First-principles data

Q: What does r2SCAN meta-GGA give for As replacing O (AsO) in α-quartz SiO2 [P3221] (charge state -1) (remark: such values missed their lab check)?
A: The initial-state O 1s BE shift vs. pristine bulk (one atom at 3.0 Å from the defect center, lower-valued of 2 distinct environments there) is -1.25 eV, the initial-state ΔEB(O 1s) w.r.t. perfect crystal (one atom at r = 3.0 Å from defect center, higher-valued of 2 site types at this r) is -0.82 eV, the initial-state O 1s core-level binding energy shift relative to the defect-free crystal for an atom 3.1 Å from the defect center (4th highest value among 4 inequivalent site types at that distance) is -1.21 eV, the initial-state O 1s core-level shift (CLS, binding-energy scale) from the perfect lattice for one atom in the shell 3.1 Å from the defect center, ranked 3rd of the shell's 4 site classes by decreasing value is -1.11 eV, the initial-state ΔEB(O 1s) w.r.t. perfect crystal (one atom at r = 3.1 Å from defect center, 2nd highest value of 4 site types at this r) is -0.88 eV and the initial-state ΔEB(O 1s), defective minus perfect crystal, for a single atom 3.1 Å from the defect centre (highest signed value of 4 site types there) is -0.81 eV.

Q: What does r2SCAN meta-GGA give for Cl replacing O complexed with C replacing O (ClO–CO) in sapphire (Al2O3) (charge state +1) (remark: such values missed their lab check)?
A: The initial-state O 1s core-level binding energy shift relative to the pristine crystal for an atom 2.4 Å from the defect center is -0.24 eV, the initial-state O 1s BE shift vs. pristine bulk (one atom at 2.5 Å from the defect center, lower-valued of 2 distinct environments there) is 0.27 eV, the initial-state ΔEB(O 1s) w.r.t. perfect crystal (one atom at r = 2.5 Å from defect center, higher-valued of 2 site types at this r) is 0.35 eV, the initial-state O 1s core-level binding energy shift relative to the pristine crystal for an atom 2.6 Å from the defect center is 0.35 eV, the initial-state O 1s core-level binding energy shift relative to the pristine crystal for an atom 3.1 Å from the defect center is 0.47 eV and the initial-state O 1s core-level binding energy shift relative to the pristine crystal for an atom 3.2 Å from the defect center is 0.59 eV.

Q: What does r2SCAN meta-GGA give for H at an interstitial site complexed with a Hf monovacancy (H_i–V_Hf) in baddeleyite-type HfO2 (charge state -3) (remark: such values missed their lab check)?
A: The initial-state O 1s core-level binding energy shift relative to the pristine crystal for an atom 3.0 Å from the defect center is -1.17 eV, the mean initial-state O 1s binding energy shift of 2 atoms at 3.3 Å from the defect centre, relative to the pristine crystal is -0.47 eV and the initial-state O 1s core-level binding energy shift relative to the pristine crystal for an atom 3.8 Å from the defect center is -0.44 eV.